Simulation summary

Mg2BeB2C3 in Amm2 was studied in r2SCAN+rVV10, where its net magnetic moment μ equals 0.00 μB/atom.
InNbTe3 in P3, trigonal was studied in r2SCAN+rVV10, where its average volume per atom equals 31.4 Å³/atom.